{"formula": "GeSi2", "sg": "P-3m1", "case": "+0.5% biaxial strain parallel to (0001)", "xc": "GW (G0W0 from HSE06)", "calculated band gap [eV]": 1.25}
{"formula": "SrCaO2", "sg": "I41/amd", "case": "uniaxial strain ε = -3% along [110]", "xc": "HSEsol", "calculated smallest direct gap [eV]": 4.881}
{"formula": "HfCuZn4", "sg": "P6/mmm", "case": "on the lattice of HfPdZn4", "xc": "OFR2", "density of states within about 0.2 eV of the Fermi level [states/eV per atom]": 0.405}
{"formula": "MgCdAg2Sc2Te6", "sg": "P1", "xc": "hybrid DFT (HSE06)", "remark": "doubtful: it includes the strain energy of another functional's geometry", "energy of mixing from MgAgScTe3 and CdAgScTe3 in the Cm structure [meV/atom]": 0.107}